Simulation summary

crystal & symmetry & case & theory & heat of solution of F on C's site [eV] & heat of solution of F on C's site at saturation [eV] & change of volume by one atom of F on C's site [Å³] \\
\hline
Ti₂NbC₂ & C2/c, monoclinic & dilute-limit F incorporation & DFT (PBEsol) & -2.83 & 1.65 & 0.5 \\
Zr₂V₂C₃ & C2/m, monoclinic & dilute-limit F incorporation & DFT (r2SCAN) & -3.11 & 1.80 & 1.2 \\